Sc0.267Pb0.733Se (Fm-3m), configurationally random alloy by r2SCAN+rVV10 (remark: The cell didn't keep the structure that is given, since its atoms moved up to 1.1 Å from their sites and it was strained by 9%, so its values are those of a distorted form) => energy of formation -1.0 eV per atom
MgGe0.5Si0.5N2 (Pna21), configurationally random alloy by r2SCAN => energy of formation -1.0 eV per atom
RbOsH2Br8 (P-1) by r2SCAN+rVV10 => energy of formation -0.5 eV per atom
Mo0.062In0.938N (P63mc), configurationally random alloy by r2SCAN => energy of formation -0.1 eV per atom